double perovskite LiSr2ReO6 (100) [I4/m], film thickness 11.0 Å / PBEsol / surface energy: 1.14 J/m²
rocksalt HfN (001) [Fm-3m], film thickness 6.7 Å / PBEsol / surface energy: 1.68 J/m²
orthorhombic Cs2Te (001) [Pnma], film thickness 5.7 Å / PET-MAD-S 1.6 (machine-learned potential) / surface energy: 0.15 J/m²
hexagonal TaN (10-10) [P63/mmc], film thickness 10.1 Å / PET-OMAD-S (machine-learned potential) / surface energy: 1.96 J/m²
AlAs (110), film thickness 16.1 Å / r²SCAN / surface energy: 0.87 J/m²
ScInN2 [R-3m], (11-20) surface, 9.8 Å film / PBEsol / surface energy: 2.16 J/m²
Cu (111), film thickness 6.2 Å / PBE / surface energy: 1.31 J/m²; vs measured: Cu (Fm-3m): mean surface energy = 1.67 J/m²
hexagonal ordered Ta0.5Nb0.5C (11-20) [P-6m2], film thickness 7.4 Å / PET-OMat-S (machine-learned potential) / surface energy: 1.91 J/m²
In5P2As2Sb [I-4m2], (100) surface, 8.6 Å film / PBEsol / surface energy: 0.54 J/m²
zinc-blende GaSb [F-43m], (110) surface, 11.0 Å film / PET-OMat-S (machine-learned potential) / surface energy: 0.44 J/m²
gray As [R-3m], (11-20) surface, 5.7 Å film / PBEsol (remark: doubtful: it includes the strain energy of another functional's geometry) / surface energy: 0.66 J/m²
rhombohedral Zr2Ta3 (0001) [R-3m], film thickness 4.9 Å / PBEsol / surface energy: 2.00 J/m²